1. TiCo [Pm-3m], -3.6% uniaxial strain along [111], other dimensions held: PBEsol+SOC density of states N(E) averaged over approximately EF ± 0.2 eV 1.188 states/eV per atom, maximum absolute local orbital moment 0.021 μB